| Compound | Functional | Remark | Result |
|---|---|---|---|
| isolated Cu adatom on Co(0001) whose top layer contains Ir at a fraction of 1/4 | transition-state theory on r2SCAN+rVV10 with RPBE's prefactor | not checked against measurements; the added element's arrangement is assumed; only a scale, as the barrier is under 3 kT | per-path rate constant for hopping in the lowest-barrier direction at 250 °C 1.4e+11 s⁻¹; per-path rate constant for hopping in the lowest-barrier direction at 400 °C 2.4e+11 s⁻¹ |
| single adatom of Mo on the Ta(110) substrate capped with one pseudomorphic Ti layer | transition-state theory on PBEsol | not checked against measurements; the program warned about an electronic state; the added element's arrangement is assumed | per-path rate constant for hopping in the lowest-barrier direction at 25 °C 1500 s⁻¹; per-path rate constant for hopping in the lowest-barrier direction at 100 °C 120000 s⁻¹; per-path rate constant for hopping in the lowest-barrier direction at 250 °C 1.9e+07 s⁻¹; per-path rate constant for hopping in the lowest-barrier direction at 400 °C 3.1e+08 s⁻¹ |
| a single Ni adatom on monolayer WSe2 | transition-state theory on HSE06//r2SCAN+rVV10 with r2SCAN+rVV10's prefactor | the same calculation in r2SCAN+rVV10 missed its lab check on barriers | per-path rate constant for hopping in the lowest-barrier direction at 25 °C 0.00029 s⁻¹; per-path rate constant for hopping in the lowest-barrier direction at 100 °C 0.55 s⁻¹; per-path rate constant for hopping in the lowest-barrier direction at 250 °C 3000 s⁻¹; per-path rate constant for hopping in the lowest-barrier direction at 400 °C 360000 s⁻¹ |
| isolated Ir atom on pristine W2N(001) (tetragonal, prototype β-Mo2N) | transition-state theory on rev-vdW-DF2 | the same calculation in r2SCAN+rVV10 missed its lab check on barriers; the adatom is metastable, as it's lower once it enters or rearranges the surface; the surface is metastable, as it has a lower form | per-path rate constant for hopping in the lowest-barrier direction at 25 °C 2.7e-14 s⁻¹; per-path rate constant for hopping in the lowest-barrier direction at 100 °C 3.9e-09 s⁻¹; per-path rate constant for hopping in the lowest-barrier direction at 250 °C 0.0030 s⁻¹; per-path rate constant for hopping in the lowest-barrier direction at 400 °C 5.5 s⁻¹ |